reaction MoO(acac)2(OH)* → MoO2(acac)2* + H* on Mo(321), acac: acetylacetonate; rev-vdW-DF2 (remark: this method puts whole depositions too far uphill); surface reaction energy ΔE, each adsorbate in its own cell: 0.20 eV
the reaction CH3C(C)(CH3)NH2* → CH3C(C)CH3* + NH2* on Ni(111); rev-vdW-DF2 (remark: not checked against measurements); surface reaction energy ΔE, each adsorbate in its own cell: -0.17 eV
TaN(10-11) surface reaction CHCCH* → CHCC* + H* (ε phase, N-terminated slab); optB88-vdW//rev-vdW-DF2 (remark: not checked against measurements); surface reaction energy ΔE, each adsorbate in its own cell: -0.32 eV
amorphous Ta₂O₅ with 4.7×10¹⁴ OH/cm², reaction O-HfCl3* + H2O → O-HfCl2(OH)* + HCl (co-reactant's ligand exchange; following O-H* + HfCl4 → O-HfCl3* + HCl; the grafted Hf is bonded to two O and one OH of the surface), periodic surface cell, 1.27 nm²; RPBE//r2SCAN+rVV10 (remark: not checked against measurements; one patch of a glass that a learned potential made; other bonds change too); energy change on going from the separated reactants to the separated products: 0.26 eV; energy of reaction from isolated reactants to adsorbed products, before any product desorbs: 0.13 eV; energy cost of desorbing the gaseous product from the surface: 0.13 eV
Si(100)-(2×1), with one H on each dimer atom, reaction Mo(cht)(CO)3 → Mo(cht)(CO)2* + CO (Mo(cht)(CO)3 = tricarbonyl(cycloheptatriene)molybdenum), 1.18 nm² cell; r2SCAN+rVV10 (remark: not checked against measurements); reaction energy to the adsorbed products, relative to the separated reactants: 0.53 eV; ΔEr for non-interacting reactants going to non-interacting products: 0.64 eV; reaction energy for desorption of the gaseous product: 0.11 eV
hydroxylated monoclinic ZrO2(-111), with 4.5 bridging OH per nm², reaction MoCl5 → MoCl4* + Cl* at a full inhibitor layer of (dimethylamino)trimethylsilane (bound by SiMe3(NMe2) + H* → SiC3H9* + C2H7N; 3.0 per nm²), 1.33 nm² cell; r2SCAN+rVV10 (remark: not checked against measurements; in the adsorbed product the ligand only bridges to the surface); reaction energy to the adsorbed products, relative to the separated reactants: -0.16 eV
CH₂C* → CHC* + H* on the Al-terminated Al₃Ta(110) surface; optB88-vdW//rev-vdW-DF2 (remark: not checked against measurements); surface reaction energy ΔE, each adsorbate in its own cell: 0.80 eV
SiHF₃* → SiF₃* + H* on the Si-terminated TaSi₂(10-12) surface; optB88-vdW//rev-vdW-DF2 (remark: not checked against measurements); surface reaction energy ΔE, each adsorbate in its own cell: -0.57 eV
amorphous Al2O3 with 7.2 OH per nm², reaction [C5H7O2]* + Hf(NMe2)4 → NMe2* + [C5H7O2]Hf(NMe2)3* (Hf(NMe2)4 = tetrakis(dimethylamido)hafnium) at a full inhibitor layer of acetylacetone (enol) (bound by Hacac + OH* → C5H7O2* + H2O; 3.6 per nm²), less one molecule per cell,, 1.11 nm² cell; r2SCAN+rVV10 (remark: not checked against measurements; one patch of a glass that a learned potential made; the slab has a lower form); reaction energy to the adsorbed products, relative to the separated reactants: 0.44 eV
Co native oxide surface model: wurtzite CoO(0001), 5.7 OH/nm², all bridging, reaction O-H* + Hf(NEtMe)4 → O-Hf(NEtMe)3* + HNEtMe (Hf(NEtMe)4 = tetrakis(ethylmethylamido)hafnium), simulation cell cross-section 1.40 nm²; r2SCAN+rVV10 (remark: not checked against measurements); reaction energy to the adsorbed products, relative to the separated reactants: -3.25 eV; ΔEr for non-interacting reactants going to non-interacting products: -2.50 eV; reaction energy for desorption of the gaseous product: 0.75 eV
amorphous TiO₂ with 4.1 OH per 100 Å² of surface, reaction O-H* + Ti(NMe2)4 → O-Ti(NMe2)3* + HNMe2 (Ti(NMe2)4 = tetrakis(dimethylamido)titanium) at a full inhibitor layer of bis(dimethylamino)dimethylsilane (bound by SiMe2(NMe2)2 + H* → SiC4H12N* + C2H7N; 2.0 per nm²), less one molecule per cell,, simulation cell cross-section 1.46 nm²; r2SCAN+rVV10 (remark: not checked against measurements; one patch of a glass that a learned potential made); reaction energy to the adsorbed products, relative to the separated reactants: -1.66 eV; ΔEr for non-interacting reactants going to non-interacting products: -1.04 eV
the reaction SiCl2N(C(CH3)(NCH(CH3)2))(CH(CH3)2)* → SiClN(C(CH3)(NCH(CH3)2))(CH(CH3)2)* + Cl* on Ni/Si-terminated NiSi(111); r2SCAN+rVV10//rev-vdW-DF2 (remark: not checked against measurements; the surface itself rearranges); surface reaction energy ΔE, each adsorbate in its own cell: -0.86 eV
*CH₂C(O)CHCHCHCH + *O → *CH₂C(O)CHCCHCH + *OH on Rh(111); optB88-vdW//rev-vdW-DF2 (remark: not checked against measurements); surface reaction energy ΔE, each adsorbate in its own cell: 0.29 eV
reaction RuCl₂(CO)₃* + AlCl₃* → RuCl(CO)₃* + AlCl₄* on the Al-terminated RuAl(100) surface; RPBE//rev-vdW-DF2 (remark: this method puts whole depositions too far uphill); surface reaction energy ΔE, each adsorbate in its own cell: -0.36 eV
elementary step Ti(NH₃)I₂* → Ti(NH₃)I* + I* at the N/Ti-terminated (100) surface of TiN; RPBE//rev-vdW-DF2 (remark: this method puts whole depositions too far uphill); surface reaction energy ΔE, each adsorbate in its own cell: 0.73 eV
CH₃C(O)O(ads) → CH₃CO(ads) + O(ads) on the Ir(211) surface; optB88-vdW//rev-vdW-DF2 (remark: not checked against measurements); surface reaction energy ΔE, each adsorbate in its own cell: -0.06 eV
clean (110) facet of W, reaction Hf(MeCp)2Me(OMe) → Hf(MeCp)2(OMe)* + Me* (Hf(MeCp)2Me(OMe) = methoxo(methyl)bis(methylcyclopentadienyl)hafnium) at a full inhibitor layer of pyridine (bound by pyridine → C5H4N* + ½ H2; 4.7 per nm²), less one molecule per cell,, simulation cell cross-section 1.48 nm²; optB88-vdW//r2SCAN+rVV10 (remark: not checked against measurements; a product has no bond to the surface, and might desorb); reaction energy to the adsorbed products, relative to the separated reactants: 0.09 eV
a-Si₃N₄ with 4.3 NH₂/nm² and 4.3 NH/nm², reaction N-H* + Ru(tmm)(CO)3 → N-Ru(CO)3(tmm·H)* (Ru(tmm)(CO)3 = tricarbonyl(trimethylenemethane)ruthenium), simulation cell cross-section 1.16 nm²; HSE06-D3(BJ)//r2SCAN+rVV10 (remark: not checked against measurements; its edge-sharing tetrahedra may be unusually reactive; one patch of a glass that a learned potential made; the reference surface relaxed to a lower form; the slab has a lower form); reaction energy to the adsorbed products, relative to the separated reactants: -0.42 eV
the reaction SiCl3N(CH3)2* → SiCl2N(CH3)2* + Cl* on Si-terminated Mo3Si(110); RPBE//rev-vdW-DF2 (remark: not checked against measurements; an adsorbed state has a lower form, perhaps behind a barrier); surface reaction energy ΔE, each adsorbate in its own cell: -0.85 eV
SiH₂CH₂CHCH₂* → CH₂CHCH₂* + SiH₂* on Co/Si-terminated CoSi(100); optB88-vdW//rev-vdW-DF2 (remark: not checked against measurements); surface reaction energy ΔE, each adsorbate in its own cell: 0.32 eV
H-covered Si₀.₅Ge₀.₅(100) surface (2×1, 1 H on each dimer atom), etch step (*Ge)2(*SiH)GeH + Cl(g) → (*Ge)2(*SiH)Ge• + HCl(g) (Cl• taking H), supercell cross-section 1.22 nm²; r2SCAN+rVV10 (remark: not checked against measurements; one random arrangement of the alloy; without the halogen atom's spin-orbit coupling); ΣE(isolated products) − ΣE(isolated reactants): -1.40 eV; ΔE_rxn from isolated reactants to adsorbed products (before desorption): -1.62 eV
amorphous SiO2 with one OH group to six Si (modelled as Si36O75H6), reaction Si-OH + NH3 → Si-NH2 + H2O of one molecule with one Si-OH bond, at one 1.61 Å bond picked for a low transition state, with the attacked Si bonded to 4 O, and the leaving O to 1 H and 1 Si at an angle of 125° to the bond; PBE0-D3(BJ) on r2SCAN+rVV10 geometries (remark: the same calculation in r2SCAN+rVV10 missed its lab check on reaction energies; the glass is a bond-switching model); energy change on reaction (starting from the free gas and the empty glass, by-product lost to the gas phase, negative if energetically favoured): 0.50 eV
C₂H₄* → CH₂CH* + H* on the Si-terminated NiSi₂(111) surface; RPBE//rev-vdW-DF2 (remark: not checked against measurements); surface reaction energy ΔE, each adsorbate in its own cell: 0.35 eV
fluorosilicate glass (SiOF) with 7 atomic percent fluorine (model composition Si₃₆F₈O₆₈), reaction Si-O + HF → Si-F + H-O of one molecule with one Si-O bond, scissile bond of 1.63 Å chosen to give a low-energy product, attacked Si center 4-fold coordinated by O, departing O 2-fold by Si with a bond angle of 123°; PBE0-D3(BJ) on r2SCAN+rVV10 geometries (remark: the same calculation in r2SCAN+rVV10 missed its lab check on reaction energies; the glass is a bond-switching model); energy change on reaction, starting from the free gas and the gas-free glass (negative when favoured): -0.54 eV